{"compound": "Ti₃Cr₂N₅", "space_group": "C2/m", "method": "PET-OMat-S (machine-learned potential)", "minimum optical phonon frequency ω_min at the Γ point (imaginary modes negative) [cm⁻¹]": 35.50}
{"compound": "Zn₅S₂Se₂Te", "space_group": "I4̄m2", "method": "Stillinger-Weber (force field)", "minimum optical phonon frequency ω_min at the Γ point (imaginary modes negative) [cm⁻¹]": 54.19}
{"compound": "Ag₂CuSn", "space_group": "Pmn2₁", "method": "MACE-MPA-0 (machine-learned potential)", "minimum optical phonon frequency ω_min at the Γ point (imaginary modes negative) [cm⁻¹]": 57.97}
{"compound": "In₆Se₅S", "space_group": "Cm", "method": "PET-OMat-S+D3(BJ) (machine-learned potential)", "minimum optical phonon frequency ω_min at the Γ point (imaginary modes negative) [cm⁻¹]": 34.39}
{"compound": "MgZnSe2", "space_group": "P3m1", "method": "PET-OMAD-S (machine-learned potential)", "minimum optical phonon frequency ω_min at the Γ point (imaginary modes negative) [cm⁻¹]": 47.32}
{"compound": "Ba₂ScCAs", "space_group": "P6̄m2", "method": "DFT-PBE", "minimum optical phonon frequency ω_min at the Γ point (imaginary modes negative) [cm⁻¹]": 12.36}
{"compound": "SnGeSSe", "space_group": "Pmc2₁", "method": "PET-OMat-S (machine-learned potential)", "minimum optical phonon frequency ω_min at the Γ point (imaginary modes negative) [cm⁻¹]": 27.32}
{"compound": "In₂GaSb₃", "space_group": "Imm2", "method": "PW91", "minimum optical phonon frequency ω_min at the Γ point (imaginary modes negative) [cm⁻¹]": 42.41}